At the r2SCAN on HSE06 geometries level, a substitutional Pt dopant paired with a substitutional Se dopant (Pt$_\text{Si}$–Se$_\text{Si}$) in diamond cubic Si (Fd-3m, #227) (charge 0, spin 1, about C3v symmetry, nucleus: Se with 3 Si at 2.42 Å and 1 Pt at 2.50 Å, part of the defect, 2.5 Å from the atom with the most spin) (remark: the ground state is unsure; sensitive to the k-mesh; rough, as it's sensitive to the k-mesh; the isotropic part lacks core polarization; in a test radical the isotropic part was over 25% off the all-electron value) shows a Fermi contact hyperfine parameter a of ⁷⁷Se of -22.7 MHz and a uniaxial hyperfine parameter (A∥ − A$_{iso}$)/2 of selenium-77 of -2.84 MHz.

According to r2SCAN on HSE06 geometries, Se on O's site in monoclinic HfO2 (P21/c) (charge -1, spin 1/2, on the O site with 3 Hf at a mean 2.08 Å, about C1 symmetry, nucleus: Se with 4 Hf at 2.45 to 2.96 Å and 3 O at 2.66 to 2.78 Å, part of the defect, 2.47 Å from the atom with the most spin) (remark: the isotropic part lacks core polarization; in a test radical the isotropic part was over 25% off the all-electron value) has a Fermi contact hyperfine parameter a of ⁷⁷Se of -15.1 MHz and a uniaxial hyperfine parameter (A∥ − A$_{iso}$)/2 of selenium-77 of -1.40 MHz.